Calculated properties

Calculations on a (11$\bar{2}$0)-oriented surface of B$_{3}$BiAsSb (P3m1) (5.5 Å slab) with DFT-PBEsol yield a surface energy per unit area of 1.09 J m-2.

With PET-OMAD-S (machine-learned potential), we obtain for a (100)-oriented surface of KRbS$_{3}$ (Cmc2$_{1}$) (7.4 Å slab) a surface energy per unit area of 0.25 J m-2.

Calculations on a (101)-oriented surface of ordered W$_{0.5}$Mo$_{0.5}$Si$_{2}$ (P4/mmm) (11.9 Å slab) with PW91 (remark: doubtful: it includes the strain energy of another functional's geometry) yield a surface energy per unit area of 2.09 J m-2.

Calculations on a (110)-oriented surface of PbCl2-type ytterbium dihydride (8.9 Å slab) with DFT-PBEsol yield a surface energy per unit area of 0.99 J m-2.